First-principles data

PBEsol on rescaled r2SCAN geometries predicts that a freestanding 1.36-nm-thick (110)-oriented thin film of Ir (space group Fm-3m, No. 225) (10-atomic-layer film with current flowing along [1-10] at 300 K) (remark: not checked against measurements) has a G_ball/W (ΔEF = -0.2 eV) of 26.1 G₀/nm, a G_ball/W (ΔEF = -0.1 eV) of 27.0 G₀/nm, a G_ball/W (ΔEF = +0.1 eV) of 27.0 G₀/nm and a G_ball/W (ΔEF = +0.2 eV) of 28.2 G₀/nm.
RPBE//rev-vdW-DF2 gives the (20-21) surface plane of vanadium silicide VSi2 (space group P6_222, No. 180) (outer planes as cut: VSi2/Si/VSi/VSi2 at depths of 0.0/0.6/0.7/1.3 Å) (remark: not checked against measurements) a surface energy per unit area of 2.06 J/m2.